DFT results

compound & space group & case & functional & remark & (+/0) donor level above the valence band [eV] & donor ionization energy (+/0) [eV] \\
\hline
marcasite FeTe2 & Pnnm & I on Te's site & r2SCAN with HSE06 band edges & further charges may be stable & 1.08 & 0.01 \\